Computed values

formula & space group & functional & result \\
\hline
Y8OsSi7O28 & Cm & r²SCAN0 & density 4.46 g/cm³; energy above competing phases 54 meV/atom \\
CIPS (CuInP$_2$S$_6$) & - & r²SCAN & density 3.26 g/cm³; energy above competing phases 0 meV/atom; cohesive energy 3.53 eV/atom \\
O$_8$PdSc$_4$ & No. 65 & r²SCAN+U+rVV10 & density 4.92 g/cm³; energy above competing phases 527 meV/atom \\
ordered ZnSe$_{0.8}$S$_{0.2}$ & No. 160 & r²SCAN+rVV10 & density 5.13 g/cm³; energy above competing phases 8 meV/atom; cohesive energy 3.07 eV/atom \\